First-principles data

Calculations on Ti$_{3}$WZn$_{2}$ in P4/mmm (on the lattice of Ti3WAl2) with LDA yield a near-Fermi-level density of states (DOS, window half-width ≈ 0.2 eV) of 0.841 states/eV per atom.
With r2SCAN, we obtain for Pd$_{2}$Cu$_{3}$In$_{3}$ in P$\bar{6}$2m a near-Fermi-level density of states (DOS, window half-width ≈ 0.2 eV) of 0.203 states/eV per atom.
Calculations on HfCuAl$_{5}$ in P4/mmm with r2SCAN yield a near-Fermi-level density of states (DOS, window half-width ≈ 0.2 eV) of 0.431 states/eV per atom.
Calculations on Hf$_{5}$BN$_{4}$ in I4/m with r2SCAN yield a near-Fermi-level density of states (DOS, window half-width ≈ 0.2 eV) of 0.243 states/eV per atom.
Calculations on VCo$_{3}$Al$_{2}$ in P4/mmm with HSE06 yield a near-Fermi-level density of states (DOS, window half-width ≈ 0.2 eV) of 0.269 states/eV per atom, a spin polarization near the Fermi level of 34.54 % and a largest on-site spin moment of 1.524 Bohr magnetons.
Calculations on IrPdGe in P$\bar{6}$2m with LDA yield a near-Fermi-level density of states (DOS, window half-width ≈ 0.2 eV) of 0.653 states/eV per atom.
With r2SCAN, we obtain for GeSiC in Cm a near-Fermi-level density of states (DOS, window half-width ≈ 0.2 eV) of 0.092 states/eV per atom.
Calculations on Zr$_{2}$TaIr in P4$_{2}$/mmc (on the lattice of Ti2TaIr) with PBEsol yield a near-Fermi-level density of states (DOS, window half-width ≈ 0.2 eV) of 0.749 states/eV per atom.
With PBEsol, we obtain for CaY$_{3}$Pt$_{4}$Cd$_{2}$ in C2 a near-Fermi-level density of states (DOS, window half-width ≈ 0.2 eV) of 0.540 states/eV per atom.
With r2SCAN, we obtain for MoCuAl$_{4}$ in R$\bar{3}$m a near-Fermi-level density of states (DOS, window half-width ≈ 0.2 eV) of 0.453 states/eV per atom, a direction-averaged ω$_{p}$ of 3.915 eV, a ħω_p,ab of 3.966 eV, a c-axis unscreened plasma energy of 3.813 eV, a direction-averaged ρλ of 15.77 10⁻¹⁶ Ω m² and a basal-plane resistivity scaling figure of merit (ρ$_{0λ}$) of 15.91 10⁻¹⁶ Ω m².
With mBEEF, we obtain for HfMoS$_{3}$Te in P3m1 (at 1 GPa) a near-Fermi-level density of states (DOS, window half-width ≈ 0.2 eV) of 0.573 states/eV per atom.
With optB86b-vdW, we obtain for ZnCuAg$_{4}$ in C2/m a near-Fermi-level density of states (DOS, window half-width ≈ 0.2 eV) of 0.271 states/eV per atom.